Computed values

Au4Ga3La in P4/mmm by HSE -> bulk modulus 96 GPa
Mg6MnO8 in Fm-3m by GGA-PBEsol -> bulk modulus 148 GPa
V3Co4Ge2Si2 in Immm by r²SCAN -> bulk modulus 209 GPa
Cu2InAlS2Se2 in P1 by PET-OMAD-S+D3(BJ) (machine-learned potential) -> bulk modulus 78 GPa
Si4V in Im-3m by GGA-PBEsol -> bulk modulus 130 GPa
Al4HfZr in F-43m by PET-OMAD-S (machine-learned potential) -> bulk modulus 111 GPa
Al2As3Ga4Sb3 in P3m1 by MACE-MPA-0 (machine-learned potential) -> bulk modulus 53 GPa
PdZn8 in I4/mmm by MACE-MPA-0 (machine-learned potential) -> bulk modulus 81 GPa
Ta4V in I4/m by PET-OMat-S (machine-learned potential) -> bulk modulus 184 GPa
Li3MgO in Pm-3m by r²SCAN -> bulk modulus 37 GPa
Co2MgZr in Fm-3m by r²SCAN -> bulk modulus 144 GPa
Ga4InNaSe8 in P-42m by GGA-PBEsol -> bulk modulus 28 GPa